Computed values

## Yb2NiPdSb2 (P-4m2), on the lattice of Yb2PdPtSb2
HSE06 results
density of electronic states g(E) within roughly 0.2 eV on either side of the Fermi level: 0.437 states/eV per atom
near-E_F spin polarization: 9.03 %
max. atomic spin moment m_s: 0.935 μ_B

## trigonal B₂Hf₃N (P-3m1), +2.4% uniaxial strain parallel to [0001]
rev-vdW-DF2 results
density of electronic states g(E) within roughly 0.2 eV on either side of the Fermi level: 0.349 states/eV per atom

## tetragonal O₃Sc₄ (I4/mmm)
revTPSS results
density of electronic states g(E) within roughly 0.2 eV on either side of the Fermi level: 0.637 states/eV per atom

## B2 LuZn (Pm-3m), -1.6% biaxial strain in the (001) plane
PBEsol results
density of electronic states g(E) within roughly 0.2 eV on either side of the Fermi level: 0.863 states/eV per atom
average Fermi velocity: 3.822 10⁵ m/s
E_strained − E_unstrained: 2.967 meV/atom
average in-plane stress (tensile positive): -1.621 GPa

## Zr2MnRh (Cmmm)
AM05 results
density of electronic states g(E) within roughly 0.2 eV on either side of the Fermi level: 0.458 states/eV per atom

## monoclinic IrO₆Sr₂Ti (C2/m)
HSE06 results
density of electronic states g(E) within roughly 0.2 eV on either side of the Fermi level: 0.362 states/eV per atom

## Hf2CuAs4 (P-4m2)
PBEsol results
density of electronic states g(E) within roughly 0.2 eV on either side of the Fermi level: 0.218 states/eV per atom

## cubic Fe₃MoTe₄ (P-43m)
PBEsol results
density of electronic states g(E) within roughly 0.2 eV on either side of the Fermi level: 1.175 states/eV per atom
near-E_F spin polarization: -83.17 %
max. atomic spin moment m_s: 2.545 μ_B

## tetragonal CHf₄N₄V (I4mm)
r2SCAN results
remark: doubtful: the run may have ended in a false, metastable or unconverged electronic or spin state
density of electronic states g(E) within roughly 0.2 eV on either side of the Fermi level: 0.449 states/eV per atom
max. atomic spin moment m_s: 0.000 μ_B

## monoclinic AgNiPt₂Si₄ (Pm), under biaxial strain of +3% in the (001) plane
r2SCAN results
density of electronic states g(E) within roughly 0.2 eV on either side of the Fermi level: 0.304 states/eV per atom
E_strained − E_unstrained: 14.79 meV/atom
average in-plane stress (tensile positive): 5.045 GPa

## trigonal Co₃Ge₂Si (P-3m1)
LDA results
density of electronic states g(E) within roughly 0.2 eV on either side of the Fermi level: 0.987 states/eV per atom
near-E_F spin polarization: -44.76 %
max. atomic spin moment m_s: 0.413 μ_B

## tetragonal FeIn₃Ir₄ (P4/mmm), lattice fixed to that of FeIr₄Al₃
r2SCAN-L results
density of electronic states g(E) within roughly 0.2 eV on either side of the Fermi level: 0.574 states/eV per atom
near-E_F spin polarization: -60.36 %
max. atomic spin moment m_s: 3.048 μ_B

## MnNi5Fe2 (I4/mmm), -1% biaxial strain in the (001) plane
PBEsol results
density of electronic states g(E) within roughly 0.2 eV on either side of the Fermi level: 0.874 states/eV per atom
near-E_F spin polarization: -11.31 %
max. atomic spin moment m_s: 3.128 μ_B
E_strained − E_unstrained: 1.799 meV/atom
average in-plane stress (tensile positive): -2.669 GPa

## monoclinic InNi₃Sn₃ (Cm)
optPBE-vdW results
density of electronic states g(E) within roughly 0.2 eV on either side of the Fermi level: 0.483 states/eV per atom

## orthorhombic MnNi₃S₂Se₂ (Cmm2), lattice fixed to that of CoNi₃Se₂S₂
PBEsol results
density of electronic states g(E) within roughly 0.2 eV on either side of the Fermi level: 0.579 states/eV per atom

## tetragonal CuLi₈ (I4/mmm)
AM05 results
density of electronic states g(E) within roughly 0.2 eV on either side of the Fermi level: 0.460 states/eV per atom